Computed values

formula, symmetry, system, method, result
Ca2MgZnBi4, I-4m2, "neutral Bi vacancy, site 4f at 0 0.5 0.5, Bi-rich", r2SCAN+rVV10, defect formation enthalpy ΔH_f 0.6 eV
GeS0.375Se0.625, Pnma, random alloy, r2SCAN+rVV10, cell volume per atom 23 Å³ per atom
C8H7NdO9, P-1, "(001) slab, O (out of HO) termination above O, a half layer of C, H, H (out of HO) and HO", r2SCAN+rVV10, surface energy σ 0.4 J/m²
GdPd2Ge2, I4/mmm, "(101) slab, Gd termination above Pd", r²SCAN, workfunction 2.6 eV